Within DFT (PBEsol), Mo2W3Nb3 (space group No. 71) is found to have a bulk modulus K of 260 GPa. Within HSEsol, ZrHf2C2 (space group No. 166) is found to have a density of states within about 0.4 eV of the Fermi energy of 0.371 states/eV per atom. Within DFT (LDA), a neutral Ge vacancy (site 1 of 2) in ScGe2TaO8 (space group I-4m2) (24-atom cell, from the pure elements) (remark: doubtful: it includes the strain energy of another functional's geometry) is found to have a formation energy E_f of 12.01 eV. V_Bi⁰ in BiAu4Pd3 (space group No. 139) (simulation box of 32 atoms) was studied in SOGGA, where its density of states within about 0.4 eV of the Fermi energy equals 0.562 states/eV per atom. A neutral Ge vacancy in TiVGe (space group I4/mmm) (30-atom cell, from the pure elements) was studied in AM05 (remark: doubtful: it includes the strain energy of another functional's geometry), where its formation energy E_f equals 4.07 eV. Ga3In2PSb4 (space group No. 160) was studied in HSE12s+SOC (remark: doubtful: the k-points may have missed a band edge, or a crossing of bands), where its theoretical bandgap equals 0.25 eV. Ba_Zr⁰ (site 2 of 3) in Zr6Ba2O13 (space group No. 12) (simulation box of 42 atoms) was studied in DFT (r2SCAN), where its average displacement of first-nearest-neighbor atoms away from the defect site equals 0.335 Å and its maximum host-atom displacement equals 0.755 Å. Ca2LaInSe3S (space group Pm) was studied in MACE-MPA-0+D3(BJ) (machine-learned potential), where its E_f equals -1.71 eV/atom. Within DFT (PBEsol), the (11-20) surface of CrIr (space group P-6m2) (4.0 Å film) is found to have a magnetic moment of 0.13 μB/atom. Within r2SCAN-L, Hf_Ti (site 1 of 3) in Ta3Ti5C4 (space group No. 160) (site fraction 1/20) (remark: doubtful: it includes the strain energy of another functional's geometry) is found to have an energy of substitution of 0.13 eV. Within hybrid DFT (HSE06), TaTiC2 (space group No. 164) is found to have a density of states within about 0.4 eV of the Fermi energy of 0.200 states/eV per atom. Within DFT (PBEsol), the (100) surface of MgIr8 (space group I4/mmm) (8.2 Å film) is found to have a work function of 4.99 eV. The (11-20) surface of Ni2AgIn2 (space group P3m1) (6.4 Å film) was studied in HSEsol, where its work function equals 4.48 eV. AuPt3NiSc (space group No. 160) was studied in hybrid DFT (HSE06), where its E_f equals -0.67 eV/atom. Ba_i⁰ in GaPt6Ba2As (space group No. 166) (simulation box of 30 atoms) was studied in DFT (r2SCAN), where its density of states within about 0.4 eV of the Fermi energy equals 0.310 states/eV per atom. A neutral O vacancy (4-fold site) in CaTiO3 (space group Imma) (40-atom cell, from the pure elements) was studied in DFT (r2SCAN), where its formation energy E_f equals 5.98 eV. Within DFT (PBEsol), Zn2HgMgTe2Se2 (space group No. 1) is found to have a polycrystalline shear modulus in the Voigt-Reuss-Hill approximation of 18.66 GPa, a Hill-averaged Young's modulus of 49.72 GPa, a highest Gamma-point phonon wavenumber of the calculated cell of 280.1 cm⁻¹, an enthalpy of mixing ΔH_mix from the I-4 end members MgHgZn2Te4 and MgHgZn2Se4 of 8.198 meV atom⁻¹, a Poisson's ratio from the Hill-averaged bulk and shear moduli of 0.333 and a v_L (polycrystal) of 3.586 km/s. Ba4Cu4P2SbAs (space group Imm2) was studied in DFT (r2SCAN) (remark: doubtful: it includes the strain energy of another functional's geometry), where its E_f equals -0.85 eV/atom. a BiTeS(001) slab (space group No. 12) (5.6-Å-thick slab) was studied in DFT (PBEsol), where its electron affinity equals 3.54 eV. Within DFT (r2SCAN), an AgTaS2(10-10) slab (space group No. 194) (14.2-Å-thick slab) is found to have a work function of 4.40 eV. Within DFT (PBEsol), the (11-20) surface of Ta4ZnGaC2 (space group P-6m2) (7.7 Å film) is found to have a work function of 3.85 eV. H_i⁰ in Zn5CdS6 (space group No. 146) (24-atom cell, chemical potentials of the pure elements) was studied in BLYP (remark: doubtful: it includes the strain energy of another functional's geometry), where its formation energy E_f equals 2.56 eV. an Al4Cu2Ag(100) slab (space group No. 107) (4.1-Å-thick slab) was studied in hybrid DFT (HSE06), where its theoretical bandgap equals 0.00 eV. Within DFT (PBEsol), Rh3Ti2Y (space group No. 123) is found to have a density of states within about 0.2 eV of the Fermi energy of 0.748 states/eV per atom, a polycrystalline shear modulus in the Voigt-Reuss-Hill approximation of 53.58 GPa, a Hill-averaged Young's modulus of 144.7 GPa, an elastic stiffness constant C11 of 231.8 GPa, an elastic stiffness constant C12 of 119.3 GPa and an elastic stiffness constant C13 of 120.3 GPa.